Simulation summary

Crystal	Symmetry	Case	Method	Result
SnCuOS	P4/nmm	-	TM	electronic density of states near the Fermi level (within about 0.2 eV) 0.400 states/eV per atom
MoHfSnS6	P3m1	at 2 GPa	r²SCAN+SOC	electronic density of states near the Fermi level (within about 0.2 eV) 0.185 states/eV per atom
AgCu2BiSe4	I-42m	-	DFT-PBEsol	electronic density of states near the Fermi level (within about 0.2 eV) 0.600 states/eV per atom; polycrystalline shear modulus in the Voigt-Reuss-Hill approximation 13.56 GPa; E_Hill 37.96 GPa; elastic modulus C11 72.72 GPa; elastic modulus C12 57.77 GPa; elastic modulus C13 57.07 GPa
V2NbTiN4	P4/mmm	+2% biaxial strain in the (110) plane, other dimensions held	DFT-r2SCAN	electronic density of states near the Fermi level (within about 0.2 eV) 0.737 states/eV per atom; ΔE vs. the undeformed cell 16.53 meV atom⁻¹; average in-plane stress (tensile positive) 13.70 GPa
Al4PdAg3Mg2	P1	+0.8% uniaxial strain along [100]	DFT-PBEsol	electronic density of states near the Fermi level (within about 0.2 eV) 0.286 states/eV per atom; ΔE vs. the undeformed cell 0.403 meV atom⁻¹; uniaxial tensile stress (negative in compression) 0.731 GPa
Hf4NiGaN2	P-6m2	-	rSCAN	electronic density of states near the Fermi level (within about 0.2 eV) 0.595 states/eV per atom
Ti3In	I4/mmm	-	LAK	electronic density of states near the Fermi level (within about 0.2 eV) 0.751 states/eV per atom; ⟨vF⟩ 2.816 10⁵ m/s
V3B4	Immm	+3% uniaxial strain along [001], other dimensions held	DFT-PBEsol	electronic density of states near the Fermi level (within about 0.2 eV) 0.423 states/eV per atom; ΔE vs. the undeformed cell 14.85 meV atom⁻¹; uniaxial tensile stress (negative in compression) 18.25 GPa